According to PBEsol on r2SCAN geometries, Li<sub>i</sub> migration in zirconium carbide (Fm-3m, no. 225) (remark: not checked against measurements) has an activation energy for migration in three dimensions of 1.46 eV and a highest saddle-point energy along the Li diffusion path relative to bulk Li of 4.68 eV. According to RPBE on r2SCAN geometries, vacancy-mediated migration of Sb in RuTi (Pm-3m, no. 221) (Ti-site substitutional–vacancy pair, vacancy also on the Ti site) (remark: not checked against measurements; activation energies built on it missed their lab check) has an activation energy for migration in three dimensions of 2.57 eV and a highest transition-state energy among the impurity hops, referenced to the ground-state impurity–vacancy complex of 2.49 eV. At the r2SCAN level, diffusion of the interstitial F along the Σ5 (310)[001] symmetric tilt grain boundary in CsCl-type RhAl (remark: not checked against measurements) shows a migration energy barrier in the [001] direction of 0.91 eV, a migration energy barrier in the [1-30] direction of 2.98 eV, a migration barrier along the easiest direction, referenced to bulk of 0.25 eV and a migration barrier in the easiest direction minus the bulk's, plus the segregation energy of -2.83 eV. At the r2SCAN level, Mo migration by the vacancy mechanism in W (Pm-3n) (on W's site, paired with a vacancy of W) (remark: not checked against measurements) shows a diffusion barrier along [100] of 2.96 eV, an E<sub>m</sub> (3D), upper bound of 3.05 eV, a highest transition-state energy among the impurity hops, referenced to the ground-state impurity–vacancy complex of 1.90 eV and an E<sub>b</sub>(solute–vacancy), with E<sub>b</sub> > 0 for attraction of 0.03 eV. According to optB86b-vdW on r2SCAN geometries, vacancy-mediated migration of Sb in hafnium nitride (Fm-3m, no. 225) (Hf-site substitutional–vacancy pair, vacancy also on the Hf site) (remark: not checked against measurements; activation energies built on it missed their lab check) has an activation energy for migration in three dimensions of 4.49 eV and a highest transition-state energy among the impurity hops, referenced to the ground-state impurity–vacancy complex of 4.67 eV. According to PBEsol, diffusion of the pair of substitutional Sb and a vacancy on Si sites along the coincidence interface of tetragonal MoSi2(110) with N-terminated TiN(111) (4:9 lattice match, 0.1° rotation, strains of 0.9% and 0.6% in TiN) (remark: the same calculation in r2SCAN missed its lab check; an idealized interface) has a migration energy barrier in the [-111] direction of 2.18 eV, an E<sub>m</sub> (in-plane, ⊥ [-111]) of 2.18 eV, a migration barrier along the easiest direction, referenced to bulk of 1.21 eV and a migration barrier in the easiest direction minus the bulk's, plus the segregation energy of -0.48 eV. At the PBEsol level, C<sub>i</sub> migration in rhombohedral lanthanum aluminate (path: the lowest for long-range travel, charge -2) (remark: not checked against measurements) shows an activation energy for migration of 2.20 eV. At the optB86b-vdW on r2SCAN geometries level, Ti vacancy diffusion in titanium monosilicide (Pnma, no. 62) (self-diffusion, a the longest and b the shortest cell axis) (remark: not checked against measurements; activation energies built on it missed their lab check) shows an activation energy for migration in three dimensions of 3.46 eV.